DFT results

Within PBE, Cu$_3$SSe$_3$Ta (space group R3m) is found to have a cell volume per atom of 23.0 Å^3/atom.